First-principles data

| crystal | space group | case | theory | remark | computed band gap [eV] |
|---|---|---|---|---|---|
| rhombohedral Nb2TaC2 | #166 | (11-20) face, d_slab = 9.4 Å | DFT-r2SCAN | - | 0.00 |
| AgCu2Sn4 | - | (10-11) film, about 7 Å thick (on the ordered crystal's own axes) | DFT-HSE06 | - | 0.00 |
| cubic ReSeTe | #216 | - | DFT (LDA) | doubtful: the gap is so narrow that the bands may be crossed or inverted | 0.03 |
| monoclinic GaZnFe4 | #12 | (100) face, d_slab = 14.0 Å | HISS | - | 0.00 |